First-principles data

SiGe in Pmma, (001) surface, 11.1 Å film, hydrogen-capped / PBEsol / centre-to-centre vertical distance between the film's highest and lowest atoms other than hydrogen: 9.578 Å / shortest distance between non-H atoms: 2.368 Å
diamond cubic Si in Fd-3m, (111) slab, 6.3 Å layer with hydrogen surface passivation / PBE / centre-to-centre vertical distance between the film's highest and lowest atoms other than hydrogen: 3.887 Å / shortest distance between non-H atoms: 2.361 Å